The (110) face of alpha-Ca (17.4 Å thick layer) was studied in WC, where its density of states within about 0.2 eV of the Fermi level equals 1.368 states/eV per atom. Within PBEsol, orthorhombic OsB2 (space group Pmmn) is found to have a density of states within about 0.2 eV of the Fermi level of 0.205 states/eV per atom. YSn3 (space group Pm-3m) was studied in PBEsol (remark: doubtful: the k-mesh, or the interpolation on it, may be too coarse), where its density of states within about 0.2 eV of the Fermi level equals 0.454 states/eV per atom. Within PBE, HfSi2 (space group Fddd) is found to have a density of states within about 0.2 eV of the Fermi level of 0.305 states/eV per atom. The (010) face of HfTi3N4 (space group C2/m) (4.6 Å thick layer) was studied in LDA, where its density of states within about 0.2 eV of the Fermi level equals 0.566 states/eV per atom. Within PBE, the (11-20) face of Fe5Ni (space group R-3m) (3.9 Å thick layer) is found to have a density of states within about 0.2 eV of the Fermi level of 1.128 states/eV per atom, a spin polarisation near the Fermi level of -65.71 % and a largest spin moment on one atom of 2.873 μB. Within PBE, the (001) face of Fe3Ni4 (space group C2/m) (17.4 Å thick layer) is found to have a density of states within about 0.2 eV of the Fermi level of 0.992 states/eV per atom, a spin polarisation near the Fermi level of -65.60 % and a largest spin moment on one atom of 2.678 μB. The (010) face of PdNiSi2 (space group P2_1/m) (6.8 Å thick layer) was studied in PBE (remark: doubtful), where its density of states within about 0.2 eV of the Fermi level equals 0.435 states/eV per atom.